When Co(CO)3(NO) on clean α-Al2O3(0001) (coverage 0.73 per nm², intact) is calculated with rev-vdW-DF2//r2SCAN+rVV10 (remark: not checked against measurements; a bond of the surface opens), the adsorption energy E_ads (negative = exothermic) is -0.99 eV.